- gas-phase reaction Rh(thd)(cod) + H2 → RhH(cod) + Hthd, cod: 1,5-cyclooctadiene, thd: 2,2,6,6-tetramethyl-3,5-heptanedionato: ωB97M-V//PBE0-D3(BJ) (remark: not checked against measurements; the saddle lies below the separated products; oxidative addition wasn't searched) activation enthalpy at 298 K (one step, from separated reactants) 113.6 kJ/mol, Gibbs energy of activation at 298 K and 1 bar (one step, from separated reactants) 146 kJ/mol, Gibbs energy of activation at 500 K and 1 bar (one step, from separated reactants) 170 kJ/mol, Gibbs energy of activation at 700 K and 1 bar (one step, from separated reactants) 195 kJ/mol
- uncovered, distorted (100) face of TaN in its cubic phase, surface Ta atom (bonded to 5 N, and to C of the adsorbate; 0.5 Å below the adsorbate-free surface's top heavy atom; one of 2 alike) beside reacted InMe3 (split into CH3In (on Ta) and 2 × CH3 (on Ta)), coverage 0.65 per nm²: r2SCAN on r2SCAN+rVV10 geometries (remark: the thin slab distorts; the surface is metastable, as it has a lower form; other products may be lower) Bader charge of Ta (ground state) 2.03 e, Bader charge of Ta (with the core hole, counting its charge) 1.50 e